Computed values

crystal; case; method; remark; (+2/+1) charge transition level above the VBM of Si0.75Ge0.25 [eV]
an O vacancy with added 2 H near the interface of SiO2 on Si0.75Ge0.25(110) strained to Si; 0.3 Å into the amorphous SiO2 from interface 1; HISS; "one site in one model; a metastable level in HSE06; the passivant doesn't stay bonded at the defect; the same calculation in HSE06 missed its lab check"; 0.70